First-principles data

rev-vdW-DF2 gives beta-HfF4 (remark: has imaginary modes) a shortest F-F interatomic distance of 2.381 Å and a d_min(F-Hf) of 2.059 Å.

rev-vdW-DF2 gives WO2F2 (Cmcm) (remark: has imaginary modes) a shortest F-F interatomic distance of 2.826 Å, a d_min(F-O) of 2.610 Å, a d_min(F-W) of 1.868 Å, a shortest O-O interatomic distance of 2.716 Å and a d_min(O-W) of 1.767 Å.

rev-vdW-DF2 predicts that IrF4 (#43) (remark: open d shells are described poorly without a U) has a shortest F-F interatomic distance of 2.727 Å and a d_min(F-Ir) of 1.880 Å.

rev-vdW-DF2 predicts that RhF3 (#167) has a shortest F-F interatomic distance of 2.797 Å and a d_min(F-Rh) of 1.994 Å.